- free-standing Hf<sub>0.5</sub>Zr<sub>0.5</sub>O<sub>2</sub> slab (parent phase: tetragonal P42/nmc, orientation: (101), cation layers: 4), indexed with a = 3.6 Å, b = 3.6 Å, c = 5.2 Å, alternating Hf/Zr layers, no adsorbates: r²SCAN+rVV10 (remark: not checked against measurements) surface stress along the 7.16 Å cell edge (tensile positive) 5.74 N/m, surface stress σ<sub>s</sub> perpendicular to the 7.16 Å cell vector (negative if compressive) 4.93 N/m, magnitude of the surface shear stress along the 7.16 Å cell edge 0.08 N/m